We ran r2SCAN+SOC on FeSi-type PtAl (uniaxial strain ε = +1% along [110]) and found that its density of states within about 0.2 eV of the Fermi level is 0.191 states/eV per atom, its energy relative to the unstrained cell is 0.958 meV/atom and its uniaxial stress, positive in tension is 2.085 GPa.

When a two-dimensional structure of ReMoTe4 is calculated with optB88-vdW, the density of states within about 0.2 eV of the Fermi level is 0.462 states/eV per atom.